Calculated properties

Crystal & System & Method & Remark & Result \\
\hline
Sn substituting for Cu in amorphous Cu₅₀Zr₅₀ & sample mean, one value per site & PBEsol on r²SCAN geometries & not checked against measurements; a learned potential made the glass; only 1 site gave a value; sites were chosen for an easy hop of the host's atom & binding energy to a neighboring Cu vacancy (positive = attractive) 0.56 eV \\
Ge substituting for Cu in amorphous Cu₅₀Ta₅₀ & sample mean, one value per site & RPBE on r²SCAN geometries & not checked against measurements; a learned potential made the glass; only 1 site gave a value; sites were chosen for an easy hop of the host's atom & binding energy to a neighboring Cu vacancy (positive = attractive) 0.12 eV; ΔE‡ for the hop into a neighboring Cu vacancy 1.35 eV \\